Calculated properties

According to PBEsol+D3(BJ), B-site Cd (Cd_B) in CaB₂N₄H₁₆ (No. 12) (substituted fraction x = 1/6) has a net spin moment of the cell of 1 μB and a largest spin moment on one atom of 0.119 μB.
At the r2SCAN+rVV10 level, a neutral Cu-on-Si antisite defect (Cu_Si) in Cu₂MnSiS₄ (No. 121) (32-atom supercell) shows a net spin moment of the cell of 17 μB and a largest spin moment on one atom of 4.268 μB.
At the HSE12s level, a neutral Al vacancy (next to 6 Al and 6 Hf) in Hf3VAl2C2 (P3m1) (32-atom cell) (remark: doubtful) shows a net spin moment of the cell of 4.293 μB.
According to HSE06, Cr-site Fe (Fe_Cr) in CrAu₆In (No. 123) (substituted fraction x = 1/4) (remark: not the ground state) has a net spin moment of the cell of 16.42 μB and a largest spin moment on one atom of 4.168 μB.
At the HSE06 level, Mg-site Cu (Cu_Mg) in normal spinel MgAl₂O₄ (with 12.5% copper) shows a net spin moment of the cell of 1 μB and a largest spin moment on one atom of 0.826 μB.
At the r2SCAN level, a neutral vacant K site (Va_K) in KNaS (No. 129) (24-atom supercell) shows a net spin moment of the cell of 1 μB and a largest spin moment on one atom of 0.140 μB.
According to r2SCAN+D3(BJ), O-site N (N_O) (1-fold site) in BaH₅O₃Br (No. 129) (substituted fraction x = 1/12) has a net spin moment of the cell of 1 μB.
At the LDA level, a neutral Ga-on-N antisite (next to 2 Al and 2 Ga) in GaAl2N3 (I-4m2) (54-atom cell) (remark: doubtful: the moment doesn't fit the electron count, so bands are partly filled on this k-mesh) shows a net spin moment of the cell of 1.311 μB and a largest spin moment on one atom of 0.525 μB.
According to PBEsol, a neutral vacant K site (Va_K) in K₂NaI₃ (No. 71) (30-atom supercell) (remark: doubtful) has a net spin moment of the cell of 0.344 μB and a largest spin moment on one atom of 0.031 μB.
At the PBEsol level, a neutral vacant Al site (Va_Al) (site 3 of 4) in Al₄PAs₃ (No. 6) (32-atom supercell) (remark: doubtful: the moment doesn't fit the electron count, so bands are partly filled on this k-mesh) shows a net spin moment of the cell of 1.457 μB and a largest spin moment on one atom of 0.140 μB.
According to HISS, Se-site I (I_Se) in a sheet of VSe₂ (with 4.17% iodine) has a net spin moment of the cell of 13 μB and a largest spin moment on one atom of 1.787 μB.
According to PBEsol, Sn-site Sb (Sb_Sn) in SnZrCl₆ (No. 148) (substituted fraction x = 1/4) (remark: doubtful: the moment doesn't fit the electron count, so bands are partly filled on this k-mesh) has a net spin moment of the cell of 0.752 μB and a largest spin moment on one atom of 0.160 μB.
According to r2SCAN, Co-site Au (Au_Co) in Rb₂AgCoCl₆ (No. 225) (substituted fraction x = 1/4) (remark: doubtful: the moment doesn't fit the electron count, so bands are partly filled on this k-mesh) has a net spin moment of the cell of 6.75 μB and a largest spin moment on one atom of 2.276 μB.
According to PBEsol, Si substituting for As (next to 4 Al) in Al2BP2As (P3m1) (1 in 8) (remark: doubtful: the moment doesn't fit the electron count, so bands are partly filled on this k-mesh) has a net spin moment of the cell of 0.556 μB and a largest spin moment on one atom of 0.089 μB.
At the r2SCAN level, Fe substituting for V in zircon-type ScVO4 (I41/amd) (12.5% Fe) shows a net spin moment of the cell of 3 μB and a largest spin moment on one atom of 2.173 μB.
According to r2SCAN+rVV10, Fe-site Cu (Cu_Fe) in Rb₂FeSe₂O₆ (No. 166) (substituted fraction x = 1/4) has a net spin moment of the cell of 13 μB and a largest spin moment on one atom of 3.729 μB.
At the PBEsol level, Te substituting for Cl (2-fold site) in Cd3AsCl2Br (Pm) (1 in 8) (remark: doubtful) shows a net spin moment of the cell of 0.403 μB and a largest spin moment on one atom of 0.212 μB.
According to HLE16, Si-site Bi (Bi_Si) in SiSSe (No. 12) (substituted fraction x = 1/12) has a net spin moment of the cell of 0.995 μB and a largest spin moment on one atom of 0.258 μB.
At the PBEsol+SOC level, Ba-site Cs (Cs_Ba) (6-fold site) in monoclinic Ba₂TiO₄ (substituted fraction x = 1/8) shows a net spin moment of the cell of 1 μB, a largest spin moment on one atom of 0.377 μB and a largest orbital moment on one atom, in size of 0.001 μB.
At the r2SCAN+rVV10 level, Cu-site Te (Te_Cu) in chalcopyrite CuBS₂ (substituted fraction x = 1/8) (remark: doubtful) shows a net spin moment of the cell of 1 μB and a largest spin moment on one atom of 0.283 μB.
According to r2SCAN, a neutral interstitial H atom (Hᵢ) in LiO (No. 136) (32-atom supercell) (remark: doubtful) has a net spin moment of the cell of 0.153 μB and a largest spin moment on one atom of 0.162 μB.
According to LDA, a neutral vacant F site (Va_F) in CsNa₂H₂F (No. 71) (30-atom supercell) has a net spin moment of the cell of 1 μB and a largest spin moment on one atom of 0.358 μB.
At the AM05 level, F substituting for O (2-fold site) in LiNbO3 (Pm) (1 in 18) (remark: doubtful) shows a net spin moment of the cell of 0.182 μB and a largest spin moment on one atom of 0.028 μB.
According to r2SCAN, a neutral vacant O site (Va_O) (next to 1 Ta and 2 V) in VTaO₄ (No. 13) (24-atom supercell) has a net spin moment of the cell of 8.024 μB and a largest spin moment on one atom of 1.657 μB.
At the r2SCAN+SOC level, Si-site vanadium in zinc-blende SiC (with 3.7% vanadium) shows a net spin moment of the cell of 0.991 μB, a largest spin moment on one atom of 0.965 μB and a largest orbital moment on one atom, in size of 0.019 μB.
According to r2SCAN, Se substituting for Cl (4-fold site) in MgH2OCl2 (Pnma) (6.25% Se) has a net spin moment of the cell of 1.002 μB and a largest spin moment on one atom of 0.523 μB.
At the r2SCAN+rVV10 level, Ti-site vanadium (13-fold site) in Ti₄Rh₃Co (No. 123) (substituted fraction x = 1/16) (remark: doubtful) shows a net spin moment of the cell of 4.912 μB.
At the r2SCAN level, a neutral vacant Fe site (Va_Fe) in CdFe₂O₄ (No. 141) (28-atom supercell) shows a net spin moment of the cell of 2 μB and a largest spin moment on one atom of 4.023 μB.
At the r2SCAN level, Ta-site Pb (Pb_Ta) in monoclinic LaTaO₄ (with 25% lead) (remark: doubtful: the cell isn't fully relaxed) shows a net spin moment of the cell of 1 μB and a largest spin moment on one atom of 0.410 μB.
According to PBEsol+D3(BJ), I-site Se (Se_I) in Ba₂AgO₆I (No. 148) (substituted fraction x = 1/4) (remark: doubtful) has a net spin moment of the cell of 0.000 μB and a largest spin moment on one atom of 0.000 μB.
At the r2SCAN+rVV10 level, Al-site Ge (Ge_Al) in AlVO₄ (No. 216) (substituted fraction x = 1/8) shows a net spin moment of the cell of 1 μB and a largest spin moment on one atom of 0.197 μB.
At the r2SCAN+rVV10 level, Bi-site Ru (Ru_Bi) in Bi₂Al₄O₉ (No. 55) (substituted fraction x = 1/4) shows a net spin moment of the cell of 1 μB and a largest spin moment on one atom of 0.655 μB.